LDA gives a nanosheet of indium monotelluride an ionization energy of 5.62 eV.

r2SCAN gives a nanosheet of ordered W0.5Mo0.5Se2 an ionization energy of 5.22 eV.

LDA gives a nanosheet of GeSb2Se2Te2 (-1.5% uniaxial strain along the shortest lattice vector) (remark: doubtful) an ionization energy of 6.05 eV.

PBE gives a nanosheet of ZrMoS4 (+1.2% in-plane biaxial strain) an ionization energy of 6.19 eV.

HSE06@PBE gives a nanosheet of sodium tetrachlorobismuthate (+1% in-plane biaxial strain) an ionization energy of 8.14 eV.

r2SCAN gives a nanosheet of germanium selenide (lattice parameters set to GeS values) an ionization energy of 4.80 eV.

PBE gives a nanosheet of ordered Ge0.5Sn0.5Se2 (lattice parameters set to HfSnSe4 values) an ionization energy of 5.63 eV.

PBEsol predicts that a nanosheet of PbCdBr4 (-0.5% in-plane biaxial strain) has an ionization energy of 6.65 eV.

HSE06 predicts that a nanosheet of ordered ZrSeTe0.25S0.75 (remark: doubtful) has an ionization energy of 5.99 eV.

r2SCAN gives a nanosheet of SnSSe (remark: doubtful) an ionization energy of 5.84 eV.

PBE0@PBE gives a nanosheet of MoSSe (+2% in-plane biaxial strain) (remark: doubtful) an ionization energy of 5.79 eV.

r²SCAN+rVV10 predicts that a nanosheet of GeBiSbTe4 (-2% in-plane biaxial strain) (remark: doubtful) has an ionization energy of 4.71 eV.

rev-vdW-DF2 gives a nanosheet of WMo2S6 an ionization energy of 5.89 eV.

PBEsol predicts that a sheet of Mo2SSe3 (+2.25% biaxial strain in its plane) (remark: doubtful) has an ionization energy of 5.39 eV.

LDA gives a nanosheet of HgGeS2 (lattice parameters set to HgGeSe2 values) (remark: doubtful) an ionization energy of 5.93 eV.

PBE predicts that a nanosheet of ordered Mo0.5W0.5Te2 has an ionization energy of 4.12 eV.